Computed values

crystal  symmetry  functional  V/N [Å^3/atom]
TaNpCe2N6  P2_1/c  r2SCAN meta-GGA  13.5
ScHfP2  R-3m  r2SCAN meta-GGA  18.2
Ca2BaSb2  P-3m1  r2SCAN+rVV10  38.5
Al3NiLa  Pnma  r2SCAN meta-GGA  18.7